Simulation summary

## regular Si-Si bond site near the interface in model 3 of the SiO$_{2}$/Si(001) stack, 1.6 Å into the Si from interface 1, total charge 0, reaction: Si-Si + H2S → Si-SH + H-Si
RPBE + transition-state theory with a kT/h prefactor results
remark: one path at one site in one model; an end point may not be fully relaxed; more than one step, with one saddle converged; the products have a lower arrangement; not checked against measurements
log10 k_−1 (k_−1 in s⁻¹, reverse step, ZPE-corrected) at 125 °C: 1.2
log10 k_−1 (k_−1 in s⁻¹, reverse step, ZPE-corrected) at 400 °C: 6.2